Simulation summary

With PBE, we obtain for cubic zirconium oxysulfide a conduction-band effective mass of 0.96 m_0.
Calculations on the gallium aluminum arsenide GaAlAs₂ [No. 156] (+3.6% biaxial strain in (0001), no Poisson relaxation) with PBEsol yield a conduction-band effective mass of 0.04 m_0.